First-principles data

According to HSE06-D3(BJ)//r2SCAN+rVV10, the reaction O-InMe2* + O → O-InMe(CH2)* + OH (hydrogen abstraction by a radical; following O-H* + InMe3 → O-InMe2* + CH4; the grafted In is bonded to one O and one OH of the surface) on α-cristobalite SiO2(101) surface with 4.9 single silanol groups/nm² (cell area 1.63 nm²) (remark: not checked against measurements) has a barrier height ΔE‡ referenced to the adsorbed reactant state of 0.17 eV, a ΔETS (vs. separated reactants) of -0.04 eV, a backward activation energy from the adsorbed product complex of 0.26 eV and an overall barrier Eb (biggest climb from any state to a downstream state, up to and including desorption) of 0.29 eV.

At the HSE06-D3(BJ)//r2SCAN+rVV10 level, the reaction GeH4(g) → GeH3* + H* (dissociative adsorption) at two neighbouring atoms of a step's edge (bare Si and bare Si) on Si(001)-(2×1):H surface with SB steps of the nonrebonded type, bare only at the reaction site (4.73 nm² supercell) (remark: r2SCAN+rVV10 missed its lab check on barriers; a spin crossing wasn't calculated) shows a forward reaction barrier from the adsorbed state of 0.12 eV, an energy of the transition state above the separated reactants of -0.22 eV, a barrier for the reverse reaction of 2.37 eV and a maximum uphill energy along the reaction pathway, from any state to any later one of 0.12 eV.